Calculated properties

Crystal	Space group	Method	Remark	Result
Ca3N3W	P63/m	PET-MAD-S 1.6 (machine-learned potential)	-	elastic constant C44 45.63 GPa; Poisson's ratio from the Hill-averaged bulk and shear moduli 0.323; longitudinal sound speed in the polycrystalline material 4.441 km/s; transverse wave speed c_T in a polycrystalline solid 2.270 km/s; Debye temperature derived from elastic moduli 293.3 K
Co3Fe2Mn2	Imm2	DFT-PBEsol	doubtful	lowest zone-center optical phonon frequency (negative if imaginary) 106.9 cm^-1